According to HSE, interstitial Ni in monoclinic HfO2 in P21/c (charge +3, spin 1/2, about C1 symmetry, nucleus: O with 4 Hf at 2.15 to 2.34 Å and 1 Ni at 2.42 Å, 2.42 Å from the atom with the most spin) has a local p-channel spin population (PAW-sphere projection) of 0.073 electrons.
According to HSE, an O vacancy defect in alpha-quartz silica in P3$_{2}$21 (charge +1, spin 1/2, about C1 symmetry, nucleus: O with 2 Si at 1.61 to 1.62 Å, 1.62 Å from the atom with the most spin, the highest in isotropic coupling's size of 3 such) (remark: this charge is never the stable one) has a local p-channel spin population (PAW-sphere projection) of 0.036 electrons.